Calculated properties

eta-carbide-type OZn$_{3}$Zr$_{3}$
functional: r2SCAN+rVV10
ρ$_{calc}$: 7.40 g/cm3
E$_{hull}$ (compound itself excluded from the hull): 12 meV per atom
cohesion energy: 4.79 eV/atom
density of states at the Fermi energy: 0.59 per eV per atom

CoGeLa (space group P4/nmm), spin polarization neglected
functional: r2SCAN
ρ$_{calc}$: 7.25 g/cm3
cohesion energy: 4.72 eV/atom
density of states at the Fermi energy: 0.73 per eV per atom

AsCrTi (space group P-62m)
functional: r2SCAN
ρ$_{calc}$: 6.48 g/cm3
E$_{hull}$ (compound itself excluded from the hull): 82 meV per atom
cohesion energy: 4.31 eV/atom
density of states at the Fermi energy: 0.68 per eV per atom

Fe12GaSi3 (space group R-3m)
functional: r2SCAN
ρ$_{calc}$: 7.52 g/cm3
E$_{hull}$ (compound itself excluded from the hull): 33 meV per atom
cohesion energy: 4.71 eV/atom
density of states at the Fermi energy: 0.71 per eV per atom

Cu$_{8}$Ir$_{8}$MgO$_{48}$Sr$_{15}$ (space group P1)
functional: r2SCAN
ρ$_{calc}$: 7.03 g/cm3
E$_{hull}$ (compound itself excluded from the hull): 29 meV per atom
cohesion energy: 4.95 eV/atom

CaO$_{2}$Pb (space group Pmmn)
functional: r2SCAN+rVV10
ρ$_{calc}$: 6.25 g/cm3
E$_{hull}$ (compound itself excluded from the hull): 202 meV per atom
cohesion energy: 4.83 eV/atom

ordered Hg$_{0.75}$Cd$_{0.25}$Te (space group P-43m)
functional: r2SCAN+rVV10
ρ$_{calc}$: 7.31 g/cm3
E$_{hull}$ (compound itself excluded from the hull): 4 meV per atom
cohesion energy: 1.92 eV/atom

Ba$_{2}$Cu$_{3}$NaS$_{5}$ (space group C2/m)
functional: r2SCAN
ρ$_{calc}$: 4.59 g/cm3
E$_{hull}$ (compound itself excluded from the hull): 34 meV per atom
cohesion energy: 4.07 eV/atom